Simulation summary

Q: What does rev-vdW-DF2 give for Se3Te2 (space group Cc, No. 9)?
A: The shortest Se–neighbor distance in the first coordination shell is 2.461 Å and the longest Se bond length in the first coordination shell is 2.641 Å.

Task: estimate the r2SCAN+D3(BJ) result for TiMo3SSe7 (space group Cm, No. 8).
Answer: shortest Se–neighbor distance in the first coordination shell 2.526 Å and longest Se bond length in the first coordination shell 2.616 Å

Q: What does hybrid DFT (HSE06) give for ordered Pb2CdTe0.5S0.5Se2 (space group C2, No. 5)?
A: The shortest Se–neighbor distance in the first coordination shell is 2.756 Å and the longest Se bond length in the first coordination shell is 3.192 Å.

Task: estimate the DFT (PBEsol) result for Cu4Cd2Ge2SeSTe6 (space group Cm).
Answer: shortest Se–neighbor distance in the first coordination shell 2.391 Å and longest Se bond length in the first coordination shell 2.650 Å